fivefold-coordinated site on ScF3(100), ligand transfer F* + TiCl4 → Cl* + TiFCl3, which hands Cl to a top Sc atom (originally bonded to 5 F), 1.62 nm² surface cell by transition-state theory on r2SCAN+rVV10 (remark: this method missed its lab check on barriers; a higher saddle may lie on the way; a lower path may exist; the products lie above the transition state) → log10 of the surface reaction rate constant in s⁻¹ at 150 °C, from the adsorbed state 4.0, log10 of the surface reaction rate constant in s⁻¹ at 250 °C, from the adsorbed state 5.8, log10 of the surface reaction rate constant in s⁻¹ at 350 °C, from the adsorbed state 7.0